orthorhombic RaLaFe$_{2}$O$_{5}$ (Pmma) was studied in r2SCAN+U, where its highest magnetic moment on any atom equals 3.73 μB, its J$_{s}$ equals 0.00 T and its E(lowest non-FM order) − E(FM) equals -144 meV per magnetic atom. tau-Co$_{23}$B$_{6}$ was studied in DFT-r2SCAN, where its highest magnetic moment on any atom equals 2.23 μB, its J$_{s}$ equals 1.44 T, its magnitude of the spin polarization at the Fermi level equals 54 % and its E(lowest non-FM order) − E(FM) equals 23 meV per magnetic atom. Within DFT-r2SCAN, cubic Fe$_{6}$Si$_{2}$H (Fm-3m) is found to have a highest magnetic moment on any atom of 2.41 μB, a J$_{s}$ of 1.85 T, a magnitude of the spin polarization at the Fermi level of 27 % and an E(lowest non-FM order) − E(FM) of 102 meV per magnetic atom. Within DFT-r2SCAN, La3Ti4O12 (Pnma) (remark: the magnetic order is undecided) is found to have a highest magnetic moment on any atom of 0.18 μB, a J$_{s}$ of 0.05 T, a magnitude of the spin polarization at the Fermi level of 80 % and an E(lowest non-FM order) − E(FM) of 1 meV per magnetic atom. Within DFT-r2SCAN, rhombohedral MnTi$_{3}$N$_{4}$ (R-3m) is found to have a highest magnetic moment on any atom of 3.89 μB, a J$_{s}$ of 0.00 T, a magnitude of the spin polarization at the Fermi level of 0.00 % and an E(lowest non-FM order) − E(FM) of -32 meV per magnetic atom. Within DFT-r2SCAN, cubic MnHf$_{3}$N$_{4}$ (Pm-3m) is found to have a highest magnetic moment on any atom of 3.96 μB, a J$_{s}$ of 0.00 T and a magnitude of the spin polarization at the Fermi level of 0.00 %. Within DFT-r2SCAN, YSc3O (P21/c) is found to have a highest magnetic moment on any atom of 0.19 μB, a J$_{s}$ of 0.00 T, a magnitude of the spin polarization at the Fermi level of 0.00 % and an E(lowest non-FM order) − E(FM) of -7 meV per magnetic atom. TiCrB3 (Cmcm) was studied in DFT-r2SCAN, where its highest magnetic moment on any atom equals 1.38 μB, its J$_{s}$ equals 0.00 T, its magnitude of the spin polarization at the Fermi level equals 0.00 % and its E(lowest non-FM order) − E(FM) equals -28 meV per magnetic atom. Within DFT-r2SCAN, Mn2Fe3Si (R-3m) is found to have a highest magnetic moment on any atom of 3.78 μB, a J$_{s}$ of 0.00 T, a magnitude of the spin polarization at the Fermi level of 0.00 % and an E(lowest non-FM order) − E(FM) of -51 meV per magnetic atom. Within DFT-r2SCAN, WC-type TaC is found to have a highest magnetic moment on any atom of 0.26 μB, a J$_{s}$ of 0.33 T and a magnitude of the spin polarization at the Fermi level of 10 %. Within DFT-r2SCAN, tetragonal Ta$_{8}$CoSi$_{3}$ (P422) (remark: the magnetic order is undecided) is found to have a highest magnetic moment on any atom of 0.58 μB, a J$_{s}$ of 0.00 T, a magnitude of the spin polarization at the Fermi level of 0.00 % and an E(lowest non-FM order) − E(FM) of -3 meV per magnetic atom. cubic PaSb (Pm-3m) was studied in r2SCAN+rVV10, where its highest magnetic moment on any atom equals 1.36 μB, its J$_{s}$ equals 0.41 T, its magnitude of the spin polarization at the Fermi level equals 87 % and its E(lowest non-FM order) − E(FM) equals 113 meV per magnetic atom.